{"formula": "α-quartz silica", "case": "F–vacancy defect pair (F_O–Va_O), charge 0, C1 symmetry, atom: the defect's F, with 1 Si as neighbours", "xc": "r²SCAN", "largest wavenumber from the one-atom partial Hessian (rest of the lattice frozen) [1/cm]": 704, "middle principal Einstein frequency of the atom with the rest of the lattice held fixed [1/cm]": 235, "Einstein-oscillator wavenumber ν̃_E for one atom vibrating along its axis of smallest force constant in an otherwise rigid lattice [1/cm]": 219}
{"formula": "hydroxylated (0001) surface of α-Al2O3 with a bridging OH density of 15.3 nm⁻²", "case": "surface O atom (bonded to 2 Al, and to Hf of the adsorbate; level with the adsorbate-free surface's top heavy atom; one of 3 alike) beside the adsorbed product of the step O-H* + (O)2HfCl2* → (O)3HfCl* + HCl (earlier: HfCl4 binds at O-H and loses Cl as HCl, then the grafted group loses Cl as HCl to another O-H), coverage 0.73 per nm²", "xc": "r2SCAN on r2SCAN+rVV10 geometries", "remark": "the product may have lower forms", "initial-state Bader charge of O (no core hole) [e]": -1.44, "Bader atomic charge q(O) in the core-hole final state, hole charge counted [e]": -0.84, "range of initial-state O 1s core-level shifts among like atoms (max − min) [eV]": 0.23}
{"formula": "the gas-phase dissociative ionization e⁻ + Mo(C4H6)(CO) → Mo(CO) + 1,3-C4H6⁺ + 2 e⁻", "case": "ligand: butadiene", "xc": "PBE0-D3(BJ)//ωB97X-D3(BJ)", "remark": "not checked against measurements", "0 K thermochemical limit for the reaction [eV]": 11.53}
{"formula": "non-crystalline InGaZnO4", "case": "Zn atom (neighbours O at 1.91, 1.95, 1.98 and 2.02 Å; H at 1.76 Å; nearest metal Zn at 2.89 Å; 1.76 Å from the defect) at interstitial H (charge 0; as H on metal; nearest metals Zn at 1.8 Å, Zn at 2.4 Å, Ga at 2.4 Å, In at 2.5 Å and In at 2.9 Å)", "xc": "r²SCAN", "remark": "a learned potential made the glass; this form is never the stable one in HSE06", "Ns↑ − Ns↓ in the atom's PAW sphere [electrons]": -0.013, "l = 1 projected spin population in the atom's PAW augmentation sphere [electrons]": -0.007, "d spin density integrated over the atom's PAW sphere [electrons]": 0.083}
{"formula": "gas-phase reaction RhCl3 → RhCl2 + Cl", "xc": "r2SCAN-D4//PBE0-D3(BJ)", "remark": "not checked against measurements; a ground state's spin is unsure", "ΔH_diss(298 K) of the bond [kJ mol⁻¹]": 231.6}
{"formula": "dissociation of adsorbed AlClI2 into AlI2* and Cl* on Al-terminated Al3Ti(110)", "xc": "RPBE//rev-vdW-DF2", "remark": "this method puts whole depositions too far uphill", "reaction energy with each species adsorbed separately [eV]": 0.02}
{"formula": "Al (aluminum)", "sg": "Fm-3m, #225", "case": "freestanding 0.69-nm-thick (111)-oriented thin film, 3 atomic layers, with 7.3 H atoms/nm² adsorbed in an ordered layer on the top face, 300 K, current along [1-21]", "xc": "PBEsol on rescaled r2SCAN geometries", "remark": "not checked against measurements", "ballistic conductance normalised to width [G₀/nm]": 8.10, "ballistic conductance normalised to cross-sectional area [×10¹⁵ S/m²]": 0.902, "ballistic conductance per unit area relative to bulk": 0.601, "bulk-normalized conductivity (CRTA, same τ as bulk)": 0.379, "ballistic conductance ratio G/G_clean (same crystallographic direction)": 0.712}
{"formula": "Co adatom on Si-terminated fluorite CoSi2(111)", "case": "ideal cut, lowest-energy termination", "xc": "r2SCAN + transition-state theory with r2SCAN vibrations", "remark": "this method missed its lab check on pure metals' adatoms; the vibrations may not be converged with the k-points; a lower form of the defect may exist; the vibrations' electronic state is unsure; this ideal face wouldn't be stable in equilibrium", "lg D_defect (D in cm²/s, 300 °C)": -15.6, "log10 of the surface mass-transport diffusivity δD (cm³/s) at 100 °C, stoichiometric crystal": -38.5, "log10 of the surface mass-transport diffusivity δD (cm³/s) at 300 °C, stoichiometric crystal": -29.0, "log10 of the surface mass-transport diffusivity δD (cm³/s) at 400 °C, stoichiometric crystal": -26.4}